Calculations on a Ga atom (bonded to 4 O; 2.71 Å from the defect) at an O vacancy holding one H (charge +1; as H on metal; the missing O was bonded to 3 Ga; nearest metals Ga at 1.6 Å, Ga at 2.1 Å, Ga at 2.7 Å, Ga at 2.8 Å and In at 3.3 Å) in a-InGaZnO4 obtained at a quenching rate of 3 K ps⁻¹ with HSE06 on r2SCAN geometries (remark: such values missed their lab check; a learned potential made the glass; includes a lasting rearrangement of the glass) yield a C_Q (e²qQ/h) of ⁷¹Ga of 17.8 MHz.